First-principles data

formula	space group	system	theory	volume [Å³/atom]
ZnTl2Cl2	I4/mmm	-	OFR2	34
Ca2PdNiZn	#44	P = 10 GPa	r2SCAN+rVV10	18
W2Rh2CuAl3	#99	-	PET-MAD-S 1.6 (machine-learned potential)	14
SrAgZnSi2	#119	-	SCAN	19
SrMg2H6	#123	-	PBE0	13
GaScIn2N4	#139	P = 8 GPa	r²SCAN	11
CaAgSn	#5	-	r²SCAN	25
Tl3Ga3S3Te2Se	P31m	-	rVV10	29
MoFe3Si2	#123	-	PBEsol	11
Hg2ZnSeTe2	#44	P = 4.5 GPa	r²SCAN	29
AuGeBi	#156	-	PBEsol	23
TiZrMoIr	F-43m	-	rMS-RPBEl	16
Li5Cu	#123	-	r²SCAN	18
KTl3Br4	#221	-	LDA	33
LiNaAl2S4	#82	-	WC	21
ScIn3AlN5	#160	uniaxially strained by +3% along [1-100]	SevenNet-l3i5 (machine-learned potential)	15